First-principles data

- Cl10KLiSn4 in #97: r²SCAN formation energy -1.34 eV per atom
- FePt8 in I4/mmm: SevenNet-l3i5 (machine-learned potential) formation energy -0.08 eV per atom
- Zr3Co4Ge4 in Immm: GGA-PBEsol formation energy -0.72 eV per atom
- Pb4ScTiZr4 in #83: r²SCAN formation energy -0.27 eV per atom
- PdSnTi6 in #143: PET-OMat-S (machine-learned potential) formation energy -0.34 eV per atom
- CuIn2PSe2 in #119: GGA-PBEsol formation energy -0.34 eV per atom
- NiScTi in #62: HSE formation energy -0.38 eV per atom
- Ba3OSi in #74: HSE formation energy -1.29 eV per atom
- Hg2S3Sn2Te in #99: HSE (remark: doubtful: it includes the strain energy of another functional's geometry) formation energy -0.17 eV per atom
- Cu3O2PbSe2 in #42: r²SCAN formation energy -0.45 eV per atom
- CaLaPd2Si4 in #38: PET-OMat-S (machine-learned potential) formation energy -0.75 eV per atom
- NaSrSb in P63/mmc: HSE formation energy -0.87 eV per atom
- AgSc6SeTe in #189: r²SCAN formation energy -0.73 eV per atom
- Ruddlesden–Popper Li2Nb2O7Sr in #139: SevenNet-0 (machine-learned potential) formation energy -2.64 eV per atom
- Al4Ge4STe3 in #6: PET-OMat-S+D3(BJ) (machine-learned potential) formation energy -0.31 eV per atom
- InLaN8Sc6 in #12: DFT-LDA (remark: doubtful: it includes the strain energy of another functional's geometry) formation energy -1.84 eV per atom
- Cr4GaSe4Te4 in #216: GGA-PBEsol formation energy -0.35 eV per atom
- AsIrZr in #215: optB88-vdW (remark: doubtful: it includes the strain energy of another functional's geometry) formation energy -0.57 eV per atom
- CsKMgPb in #40: PET-OMAD-S (machine-learned potential) formation energy -0.14 eV per atom
- P4W in #15: HSE (remark: doubtful: it includes the strain energy of another functional's geometry) formation energy -0.31 eV per atom
- As3B4In2N3 in #38: r²SCAN (remark: doubtful: it includes the strain energy of another functional's geometry) formation energy 0.35 eV per atom
- CdGeRb4SnZn in #8, Cm-ordered, unlike-pair fraction 67%: r²SCAN formation energy -0.22 eV per atom
- Ca2InIr4Si3 in #115: AM05 formation energy -0.72 eV per atom
- HgS2TeZn2 in #44: MACE-MPA-0 (machine-learned potential) formation energy -0.49 eV per atom